A Ga atom (bonded to 4 O; 2.58 Å from the defect) at interstitial H (charge +1; as a hydroxyl; nearest metals Ga at 2.3 Å, Ga at 2.4 Å, Ga at 2.6 Å, Zn at 2.6 Å and Ga at 3.1 Å) in a-GaZnO (Ga:Zn = 5:1) was studied in r2SCAN meta-GGA (remark: such values missed their lab check; a learned potential made the glass), where its ⁷¹Ga QCC (C_Q) equals 14.1 MHz and its asymmetry parameter η of the electric field gradient tensor equals 0.48.

A Ga atom (bonded to 5 O; 3.87 Å from the defect) at an O vacancy holding one H (charge +1; as H on metal; the missing O was bonded to 1 In and 2 Ga; nearest metals Ga at 1.7 Å, Ga at 1.8 Å, In at 2.6 Å, Ga at 3.3 Å and In at 3.7 Å) in amorphous In-Ga oxide (In:Ga = 1:5) was studied in HSE06 on r²SCAN geometries (remark: such values missed their lab check; a learned potential made the glass), where its ⁷¹Ga QCC (C_Q) equals 15.4 MHz.

Within LAK on r²SCAN geometries, a Ga atom (bonded to 4 O; to 5 O without the defect; 3.96 Å from the defect) at an O vacancy holding one H (charge -1; as H on metal; the missing O was bonded to 1 In and 3 Ga; nearest metals Ga at 1.8 Å, Ga at 2.0 Å, In at 2.5 Å, Ga at 2.5 Å and Ga at 3.1 Å) in amorphous In-Ga-Zn oxide (In:Ga:Zn = 1:4:1) (remark: such values missed their lab check; a learned potential made the glass; metals trap two of the electrons, and in HSE06 such forms are almost never as stable as charge +1) is found to have a ⁷¹Ga QCC (C_Q) of -17.0 MHz.

Within LAK on r²SCAN geometries, a Ga atom (bonded to 4 O at 1.80 to 1.87 Å) (the higher in coupling of 2 such) in a-InGaO (In:Ga = 1:2) (non-defective cell, melt-quench realization 8) (remark: such values missed their lab check; a learned potential made the glass) is found to have a ⁷¹Ga QCC (C_Q) of 15.3 MHz.